DFT results

1. the gas-phase reaction GaMe3(NCMe) → GaMe3 + MeCN, NCMe: acetonitrile: a collision-limit estimate on PBE0-D3(BJ) (remark: not checked against measurements) log10 of an upper bound on the high-pressure rate constant in s⁻¹ (200 °C) 12.8
2. the gas-phase reaction In(OH)3 → In(OH)2 + OH: a collision-limit estimate on PBE0-D3(BJ) (remark: not checked against measurements) log10 of an upper bound on the high-pressure rate constant in s⁻¹ (200 °C) -18.2, log10 of an upper bound on the high-pressure rate constant in s⁻¹ (300 °C) -11.9, log10 of an upper bound on the high-pressure rate constant in s⁻¹ (400 °C) -7.5